DFT results

TaW2Re in F-43m
functional: GGA-PBEsol
remark: doubtful
DOS near EF (about ±0.2 eV): 0.451 states/eV per atom